DFT results

cubic ordered Al$_{0.25}$Ga$_{0.75}$Sb in P$\bar{4}$3m, no. 215
functional: PBE+D3(BJ)
modulus of rigidity (Hill average): 30.23 GPa
Hill Young's modulus E$_H$: 75.99 GPa
mixing energy relative to GaSb and AlSb in the F$\bar{4}$3m structure: 2.601 meV per atom
Poisson's ratio (Hill): 0.257
hardness (Vickers, empirical estimate): 4.565 GPa
aggregate compressional wave velocity V$_P$: 4.217 km/s

tetragonal PdZnAl$_4$ in I422, no. 97, (100) facet, 12.4 Å film
functional: DFT-LDA
electron work function: 4.5 eV

wolframite-type indium orthoniobate, (001) facet, 7.8 Å film
functional: GGA-PBE
ionization potential: 6.6 eV

tetragonal ordered K$_{0.4}$Na$_{0.6}$Cl in I4/mmm, no. 139, (100) facet, 4.2 Å film
functional: GGA-PBEsol
average nearest-neighbor distance: 2.740 Å
film thickness t from the outermost nuclear positions: 2.483 Å
shortest interatomic distance: 2.640 Å

MoWS3Se in P3m1, neutral Se vacancy (next to 3 W), 36-atom cell, from the pure elements
functional: PBE+D3(BJ)
formation energy E$_f$: 2.7 eV

orthorhombic TaW in Cmmm, no. 65, (100) facet, 8.0 Å film
functional: GGA-PBE
electron work function: 4.0 eV

rhombohedral ordered PbSe$_{0.5}$Te$_{0.5}$ in R$\bar{3}$m, no. 166, (11$\bar{2}$0) facet, 8.9 Å film
functional: revTPSS
electron affinity χ: 3.7 eV

K, (0001) film, about 8 Å thick, with Na for the outermost K
functional: GGA-PBE
electron work function: 2.7 eV

monoclinic W$_3$Ge$_2$Si$_4$ in C2/m, no. 12, (110) facet, 7.6 Å film
functional: PBE+SOC
mean density of states in a window of roughly ±0.2 eV centred on E$_F$: 0.474 states/eV per atom

beta-tin elemental silicon in I4$_1$/amd, no. 141, (001) facet, 7.2 Å film
functional: SCC-DFTB (tight binding)
γ$_{surf}$: 1.1 J/m2
measured: Si (Fd-3m): surface energy = 1.24 J/m² (single crystal, solid-vapour)

MoReS4 in Cm, sheet, 1 layer
functional: PBE+D3(BJ)
ΔE$_f$: -0.6 eV/atom

tetragonal Cd$_2$HgS$_3$ in I$\bar{4}$m2, no. 119, under +1% of biaxial strain in the (001) plane
functional: HSE
theoretical widest gap in the density of states around E$_F$: 1.494 eV
theoretical electronic gap between occupied and empty levels: 1.494 eV

monoclinic Sn$_2$Ge$_2$C in Cm, no. 8
functional: AM05
remark: doubtful: it includes the strain energy of another functional's geometry
ΔE$_f$: 0.5 eV/atom

tetragonal niobium monophosphide (NbP) in I4$_1$md, no. 109, (100) facet, 5.0 Å film
functional: GGA-PBE
average nearest-neighbor distance: 2.459 Å
film thickness t from the outermost nuclear positions: 3.334 Å
shortest interatomic distance: 2.388 Å

tetragonal Al$_2$NP in P$\bar{4}$m2, no. 115, (100) facet, 16.0 Å film
functional: rSCAN
electron affinity χ: 4.1 eV

trigonal Nb2WCN2 in P3m1, #156
functional: RPBE
mean density of states in a window of roughly ±0.4 eV centred on E$_F$: 0.171 states/eV per atom